First-principles data

formula	space group	case	functional	remark	result
orthorhombic KSrPS₄(010) slab	Pnma, no. 62	half a plane of S termination above KSrPS₂	r²SCAN+rVV10	-	surface energy 0.36 J/m²
GaN	-	defect pair of a cadmium-for-gallium substitution and a lithium-for-gallium substitution	HSE06	the host may rearrange around Cd_Ga–Li_Ga(+1)	net spin moment (charge +1) 2 μB
inverse Heusler Fe₂NiSi(111) slab	-	Fe termination above Si and, on the other side, Fe termination above Ni	r2SCAN	-	mean surface energy 2.37 J/m²; mean tensile surface stress averaged over directions 2.7 N/m
hexagonal SrAg₅(101̄1) slab	P6/mmm, no. 191	Ag termination above Ag and Ag	r2SCAN	-	work function 4.05 eV
orthorhombic TaCoP(001) slab	Pnma, no. 62	Ta termination above P	r2SCAN	-	surface energy 2.63 J/m²
tetragonal Ga₄SnSb₂Se	I4̄2m, no. 121	oxygen-for-antimony substitution	r²SCAN+rVV10 with HSE06 band edges	-	transition level above valence band (+1/-1) 0.15 eV; transition level below conduction band (+1/-1) 0.52 eV
Si	-	O migration by the vacancy mechanism, diamond-cubic, on Si's site, paired with a vacancy of Si, charge -1, unpaired electrons: 1	HSE06	The program warned of excitonic_instability at the lowest form or on the highest hop, so an electronic state may not be the lowest; In HSE06 the form with 3 unpaired electrons is 0.09 eV lower, and its own barrier is 2.28 eV; this method missed its lab check	migration barrier (in all three dimensions) 1.78 eV
β-TiFeH	Pmma	(101) surface, ending in half a plane of Ti2H over Fe	r2SCAN	-	surface energy 2.49 J/m²